formula	system	method	remark	E_surf (mean of both faces) [J/m²]	E_rel (reference: bulk monoclinic P21/c) [meV per cation]	magnitude of the vacuum-level step across the film [eV]
Pbcn ZrO₂ (010) slab in vacuum (5 cation layers)	indices based on a 5.0 × 5.6 × 5.2 Å unit cell, bare surfaces	HSE06 on r2SCAN+rVV10 geometries	not checked against measurements; the Pbcn crystal isn't quite a minimum; it may have no barrier to the lower form; only metastable	2.43	902.8	0.03
substrate-free HfO₂ film 6 cation layers thick, cut parallel to the (1̄11) plane of the monoclinic P21/c crystal	adsorbate-free	r2SCAN+rVV10	not checked against measurements	1.50	340.8	0.00